First-principles data

CuAl2(211) grown on GaP(110), lattice match 2 by r²SCAN+rVV10 (remark: this method failed a lab check: work of separation) => interfacial work of separation 1.37 J/m^2
TaN(10-10) (P-62m) grown on hexagonal Si3N4(10-10) by r²SCAN+rVV10 (remark: this method failed a lab check: work of separation) => interfacial work of separation 4.25 J/m^2
Fm-3m AgCl(100) on P-3m1 Ba3MgNb2O9(01-11) by r²SCAN+rVV10 => interfacial work of separation 1.08 J/m^2, shortest interatomic distance across the interface 2.49 Å, dipole-induced potential shift at the interface 0.893 eV
Fm-3m CaS(100) on Pnnm RuAs2(101) by r²SCAN+rVV10 => interfacial work of separation 0.725 J/m^2, shortest interatomic distance across the interface 2.51 Å, dipole-induced potential shift at the interface -1.34 eV
KCl(110) grown on Na2Te(110), lattice match 3 by r²SCAN+rVV10 => interfacial work of separation 0.308 J/m^2, shortest interatomic distance across the interface 2.81 Å, dipole-induced potential shift at the interface -1.04 eV
NaAlF4(010) grown on Bi12GeO20(110) by r²SCAN+rVV10 => interfacial work of separation 0.492 J/m^2, shortest interatomic distance across the interface 2.29 Å, dipole-induced potential shift at the interface -0.472 eV
BaTe(100) grown on RbTmO2(0001) by r²SCAN+rVV10 => interfacial work of separation 0.150 J/m^2, shortest interatomic distance across the interface 3.85 Å, dipole-induced potential shift at the interface 1.08 eV
Pt(110) grown on Zr5Te4(100), lattice match 4 by r²SCAN+rVV10 => interfacial work of separation 2.89 J/m^2, shortest interatomic distance across the interface 2.55 Å, work function difference (Pt minus Zr5Te4) 2.01 eV
KMgF3(100) grown on Sb2Se3(100) by r²SCAN+rVV10 => interfacial work of separation 0.245 J/m^2, shortest interatomic distance across the interface 2.76 Å, dipole-induced potential shift at the interface 0.0946 eV
Ti2AlN(0001) grown on In4Sn3O12(001) by r²SCAN+rVV10 (remark: this method failed a lab check: work of separation) => interfacial work of separation 5.09 J/m^2
Fm-3m BaO(100) on Cmce Bi2TeO6(010) by r²SCAN+rVV10 => interfacial work of separation 1.43 J/m^2, shortest interatomic distance across the interface 2.17 Å, dipole-induced potential shift at the interface -3.43 eV
PrMg(100) grown on BaS(100) by r²SCAN+rVV10 (remark: this method failed a lab check: work of separation) => interfacial work of separation 0.738 J/m^2
Gd2BiO2(001) grown on NaTmS2(10-14) by r²SCAN+rVV10 (remark: this method failed a lab check: work of separation) => interfacial work of separation 1.17 J/m^2
Fm-3m KF(100) on Fd-3m Si(100) by r²SCAN+rVV10 => interfacial work of separation 0.520 J/m^2, shortest interatomic distance across the interface 2.11 Å, dipole-induced potential shift at the interface -4.28 eV
PdCoO2(01-12) grown on ZrRh3(110), lattice match 2 by r²SCAN+rVV10 => interfacial work of separation 2.74 J/m^2, shortest interatomic distance across the interface 2.01 Å, work function difference (PdCoO2 minus ZrRh3) 1.30 eV
InSb(110) grown on CdTe(110) by r²SCAN+rVV10 => interfacial work of separation 0.893 J/m^2, shortest interatomic distance across the interface 2.78 Å, dipole-induced potential shift at the interface -0.120 eV
RuO2(100) grown on CuSe2(010), lattice match 3 by r²SCAN+rVV10 => interfacial work of separation 0.634 J/m^2, shortest interatomic distance across the interface 1.79 Å, work function difference (RuO2 minus CuSe2) 0.573 eV
P-31m Li2ZrF6(10-11) on Pbcn BiVO4(001) by r²SCAN+rVV10 => interfacial work of separation 0.764 J/m^2, shortest interatomic distance across the interface 2.05 Å, dipole-induced potential shift at the interface 0.710 eV
δ-NbN(100) grown on TiC(100) by r²SCAN+rVV10 => interfacial work of separation 4.05 J/m^2, shortest interatomic distance across the interface 2.18 Å, work function difference (NbN minus TiC) -1.27 eV
TiO2(100) (P42/mnm) grown on TlF(100) by r²SCAN+rVV10 => interfacial work of separation 0.233 J/m^2, shortest interatomic distance across the interface 3.13 Å, dipole-induced potential shift at the interface 0.151 eV
Fm-3m TiN(100) on Cmcm YGe(001) by r²SCAN+rVV10 => interfacial work of separation 1.13 J/m^2, shortest interatomic distance across the interface 2.42 Å, work function difference (TiN minus YGe) -0.405 eV
Cr2O3(01-12) grown on 4H SiC(11-20) by r²SCAN+rVV10 => interfacial work of separation 3.38 J/m^2, shortest interatomic distance across the interface 1.74 Å, dipole-induced potential shift at the interface -1.18 eV
MgS(100) grown on La2Hf2O7(110) by r²SCAN+rVV10 => interfacial work of separation 0.944 J/m^2, shortest interatomic distance across the interface 2.01 Å, dipole-induced potential shift at the interface 1.28 eV
bcc W(110) grown on BaF2(111), lattice match 2 by r²SCAN+rVV10 (remark: this method failed a lab check: work of separation) => interfacial work of separation 0.757 J/m^2